Simulation summary

r2SCAN+rVV10 predicts that BiTaO4(110) [Pnna]/AlN(10-10) [P63mc], coincidence cell 2 has a W_sep of 2.35 J m⁻², a shortest nearest-neighbor distance across the interface of 1.74 Å and an interface dipole of 0.104 eV.
r2SCAN+rVV10 with HSE06 band edges predicts that a V(110) coating on ZrO2(210) (polar orthorhombic hafnia type) has a φ_Bn of 1.15 eV.
r²SCAN gives Zr3N2 [R-3c] a calculated energy band gap of 0.00 eV.
r2SCAN+rVV10 with HSE06 band edges gives CaNb2O6(010) [Pbcn]/MgTiO3(10-14) [R-3] a valence band lineup (CaNb2O6 measured from MgTiO3) of 0.107 eV and a conduction band lineup (CaNb2O6 measured from MgTiO3) of 0.125 eV.